Computed values

H diffusion along the coincidence interface of Cu(111) with Ru(0001) (matched at 13:12 surface cells, rotated by 16.1°, Ru strained by -2.7% and -2.7%) was studied in DFT-r2SCAN (remark: this method missed its lab check; an idealized interface), where its segregation energy from its most stable site in bulk Cu (negative if bound) equals -0.34 eV.
intergranular diffusion of H along the Σ5 (210)[001] symmetrical tilt boundary in fcc Cu was studied in DFT-r2SCAN (remark: this method missed its lab check), where its segregation energy from its most stable site in bulk Cu (negative if bound) equals -0.28 eV.
Within DFT-r2SCAN, Mo diffusion along the coincidence interface of Cu(111) with β-Si3N4(0001) (matched at 9:1 surface cells, rotated by 0°, Si3N4 strained by -0.3% and -0.3%) (remark: this method missed its lab check; an idealized interface) is found to have a segregation energy from its most stable site in bulk Cu (negative if bound) of -0.63 eV.
Within RPBE, C diffusion along the coincidence interface of Cu(111) with bcc Ta(110) (coincidence lattice with 14:10 surface cells, θ = 10.2°, ε(Ta) = 3.1%, -2.7%) (remark: the same calculation in r2SCAN missed its lab check; an idealized interface; may depend on the cell's width; the defect probably lies lower away from the interface) is found to have a segregation energy from its most stable site in bulk Cu (negative if bound) of -3.29 eV.